First-principles data

CsK₂S₄Ta (Cmc2₁, no. 36) by r²SCAN -> formation energy -1.48 eV/atom
NpPdSn (P-62m, no. 189) by GGA-PBE -> formation energy -0.34 eV/atom
K₂P₂Pd (Cmcm, no. 63) by r²SCAN -> formation energy -0.43 eV/atom
ZnHfN2 (R-3m) by HSE -> formation energy -0.96 eV/atom